With SevenNet-l3i5 (machine-learned potential), we obtain for ordered Mg0.5Zn0.5Se (space group R-3m, No. 166) ((0001)-plane biaxial strain: +2%) a total energy per atom referenced to zero strain of 6.364 meV per atom and an average of the two in-plane principal stresses (tension taken as positive) of 2.451 GPa.

Calculations on strontiofluorite (SrF2) ((001)-plane biaxial strain: -0.8%) with PET-OMat-S (machine-learned potential) yield a total energy per atom referenced to zero strain of 0.860 meV per atom and an average of the two in-plane principal stresses (tension taken as positive) of -1.029 GPa.